crystal; space group; case; theory; result
AlCrVO7; P1; element: Li; r²SCAN; "mean binding energy of Li in the voids 3.60 eV per atom; mean voltage on filling with Li 3.60 V; swelling on filling with Li -2.1 %; Li atoms taken up per formula unit 1; energy above rivals once filled with Li 57 meV per atom"
LiFeVO4F; P-1; -; r²SCAN+U; energy of formation -2.3 eV per atom